DFT results

## In3GaO6 [Ia-3], no spin
r²SCAN results
formation energy from the elements: -1.87 eV atom⁻¹

## ScTa2S4 [Imm2]
r²SCAN results
bulk modulus B: 109 GPa

## Er2Tl3In3 [Pmmm]
r2SCAN+rVV10 results
remark: 4f levels left out
calculated bandgap energy: 0.00 eV

## tetragonal AgZnInTe$_{3}$ [I-42d, no. 122], $\mathrm{Vac_{Te}}^{0}$
r2SCAN+rVV10 results
change in net spin moment caused by a single vacancy: 0.00 Bohr magnetons

## (11-3)-oriented double perovskite Sr$_{2}$ErMoO$_{6}$ surface
r²SCAN results
E$_{surf}$: 1.13 J m⁻²

## CsAsSe2 [P21/c], (011) surface
r²SCAN results
E$_{surf}$: 0.18 J m⁻²

## Zr2VAl3 [R-3m]
r²SCAN results
average vacancy-set energy: 2.70 eV

## cubic Cd$_{3}$Al$_{2}$Ge$_{3}$O$_{12}$ [Ia-3d, no. 230]
r2SCAN+rVV10 results
formation energy from the elements: -2.16 eV atom⁻¹

## monoclinic ZnBe$_{2}$Se$_{3}$ [Cc, no. 9]
r²SCAN results
volume per atom: 18.9 Å³ per atom

## (151)-oriented orthorhombic LaAu$_{4}$Ge$_{2}$ surface [Cmmm, no. 65]
r²SCAN results
E$_{surf}$: 0.82 J m⁻²

## monoclinic Sr$_{4}$FeO$_{6}$ [C2/c, no. 15]
r2SCAN (on a learned potential's structures, which DFT didn't relax again where its forces were small, with any size correction from that potential's own relaxations) results
remark: here with no correction for the supercell's size
interstitial Cu migration barrier along the lowest-energy path: 0.728 eV

## tetragonal Mn$_{3}$Al [I4/mmm, no. 139]
r²SCAN results
magnetic moment: 0.51 μ_B/atom